Calculated properties

compound & case & method & principal ¹⁷O hyperfine value (smallest in size) [MHz] & principal ¹⁷O hyperfine value (middle in size) [MHz] & principal ¹⁷O hyperfine value (largest in size) [MHz] & core-polarization part of the isotropic ¹⁷O hyperfine coupling [MHz] \\
\hline
m-HfO₂ & Os dopant on a Hf site (Os_Hf), charge 0, spin 1, about C1 symmetry, nucleus: O with 1 Os at 1.94 Å and 2 Hf at 2.06 to 2.17 Å, 1.94 Å from the atom with the most spin & hybrid DFT (HSE06) & -3.15 & 6.10 & -14.3 & 5.96 \\